V3Mn4Si [R-3m] by r2SCAN => net magnetic moment 0.6 μB per atom
Rb2Np3HfO12 [R-3m] by r2SCAN+U => net magnetic moment 0.0 μB per atom
Pu3LaBa4O12 [#229] by r2SCAN => net magnetic moment 0.0 μB per atom
PuSrK2F8 [#119] by r2SCAN+U => net magnetic moment 0.3 μB per atom
InNi3Te2 [#139] by r2SCAN => net magnetic moment 0.2 μB per atom
PaMnPbO6 [#5] by r2SCAN => net magnetic moment 0.0 μB per atom
InCa2Cs3Cl9 [#164] by r2SCAN+rVV10 => net magnetic moment 0.0 μB per atom
IrZnCuO4 [#74] by r2SCAN+U => net magnetic moment 0.0 μB per atom
nickel sulfate [#62] by r2SCAN+U => net magnetic moment 0.0 μB per atom
AuPt6Ni2 [#12] by r2SCAN => net magnetic moment 0.0 μB per atom
CrMg30YO32 [#123] by r2SCAN+U => net magnetic moment 0.1 μB per atom
CrAg2NaBr6 [#146] by r2SCAN+U+rVV10 => net magnetic moment 0.3 μB per atom
ordered Rb0.5K0.5Fe2S3 [#38] by r2SCAN => net magnetic moment 0.0 μB per atom
PaLa6O12 [#148] by r2SCAN => net magnetic moment 0.1 μB per atom
BiAgBa4 [#15] by r2SCAN => net magnetic moment 0.2 μB per atom
YCe2Tl3S6 [#12] by r2SCAN+rVV10 => net magnetic moment 0.2 μB per atom